RaCd<sub>2</sub>P<sub>2</sub> [#164] | r2SCAN+rVV10 | distance to the next valence band 0.00 eV
Fr<sub>2</sub>NiCl<sub>5</sub> [#123] | r2SCAN+U+rVV10 | energy above hull 85 meV/atom | density 4.33 g/cm³ | formation energy with spin-orbit coupling -1.484 eV/atom
V<sub>2</sub>NiAu [#123] | r2SCAN | magnetic moment 0.00 μB/atom
MoMnFe4 [F-43m] | r2SCAN | reflectance (450 nm) 58 % | reflectance (550 nm) 61 % | reflectance (633 nm) 62 % | reflectance (650 nm) 61 %
Mn<sub>5</sub>Ir [#65] | r2SCAN | shear modulus 77.7 GPa | Young's modulus 188 GPa | Poisson ratio 0.21 | density 9.20 g/cm³ | hydrostatic bulk modulus 107 GPa | universal anisotropy index 1.1
PtAu<sub>8</sub> [#139] | r2SCAN | plasma frequency 6.84 eV | rms Fermi velocity 11.0 ×10⁵ m/s | resistivity times mean free path 12.2 ×10⁻¹⁶ Ω m² | lowest plasma frequency 6.25 eV | highest plasma frequency 7.12 eV | resistivity times mean free path along best axis 11.4 ×10⁻¹⁶ Ω m²
ZnIrF6 [P-31c] | r2SCAN shifted to the HSE06 gap | computed onset above band gap 1.07 eV | onset of direct absorption at 10 per μm 3.26 eV | direct absorption at 589 nm 0.00 per μm | efficiency of an ideal solar cell 0.5 μm thick by direct absorption 3.3 %
Co<sub>5</sub>FeO<sub>12</sub> [#12] | r2SCAN+U+rVV10 | field gradient Vzz (Fe) 2.63 ×10²¹ V/m² | field gradient's asymmetry (Fe) 0.00
orthorhombic CuYSrTe₃ [Cmcm, no. 63] | r2SCAN+rVV10 | gap slope with pressure -40.9 meV/GPa | computed gap slope with log volume 1.77 eV | computed least direct gap slope with log volume 0.81 eV | hydrostatic bulk modulus 43.3 GPa
BiSn5Te4 [I4/mmm] | r2SCAN+rVV10 | field gradient Vzz (Bi) -33.7 ×10²¹ V/m² | field gradient's asymmetry (Bi) 0.00 | quadrupole coupling size (Bi) 343 MHz | highest NQR line (Bi) 57.2 MHz
Ag<sub>2</sub>AlAsSe<sub>4</sub> [#82] | r2SCAN with spin–orbit coupling | valence spin splitting 82 meV | conduction spin splitting 3 meV
Ti<sub>3</sub>Ru<sub>2</sub> [#123] | r2SCAN | bulk modulus 191 GPa
ErZnGa [#194] | r2SCAN | absorption of a small sphere in water (400 to 700 nm) 20 μm²/μm³ | absorption of a small sphere in water (700 to 1350 nm) 6.0 μm²/μm³
Mg<sub>4</sub>HfZn<sub>5</sub> [#123] | r2SCAN | resistivity times mean free path along worst axis 19.1 ×10⁻¹⁶ Ω m²
CuCrTe4 [P2/m] | r2SCAN+rVV10 | volume 26.1 Å³/atom
Y<sub>2</sub>Co<sub>5</sub>Ni<sub>5</sub> [#47] | r2SCAN | formation energy -0.17 eV/atom
NiAs-type ScTe | r2SCAN+rVV10 | mean interband ε2 from 800 to 2500 nm 19
PbVF<sub>5</sub> [#87] | r2SCAN+U | hole mass (along c) 27 m_e
Sr<sub>3</sub>FeSbO<sub>7</sub> [#107] | r2SCAN+U | magnetic moment 0.00 μB/atom
C<sub>22</sub>H<sub>28</sub>N<sub>2</sub>NiO<sub>10</sub> [#2] | r2SCAN+rVV10 | hole mass (along a) 4.1 m_e
Mg<sub>3</sub>(OH)<sub>2</sub>F<sub>4</sub> [#58] | r2SCAN with spin–orbit coupling | valence spin splitting 0.00 meV | valence spin splitting coefficient α 0.00 eV Å | conduction spin splitting 0.00 meV | conduction spin splitting coefficient α 0.00 eV Å
RbLiCdS<sub>2</sub> [#119] | r2SCAN+rVV10 | shear modulus 16.5 GPa | Young's modulus 41.9 GPa | Poisson ratio 0.27 | density 3.76 g/cm³ | hydrostatic bulk modulus 29.7 GPa | universal anisotropy index 0.73
TlPbPuBr<sub>6</sub> [#163] | r2SCAN+U | nearest neighbours (Pu–Br) 2.89 Å | nearest neighbours (Pb–Br) 3.03 Å | nearest neighbours (Tl–Br) 3.34 Å
Na<sub>6</sub>AuBr<sub>8</sub> [#139] | r2SCAN+rVV10 | magnetic moment 0.00 μB/atom